Compound	Space group	Case	Theory	Net moment [μB/atom]
Co2Ge	Pnma	(010) surface, 5.7 Å film	PBEsol	0.73
bcc Fe	-	(001)-oriented surface, 12.7-Å-thick slab	PBEsol	2.47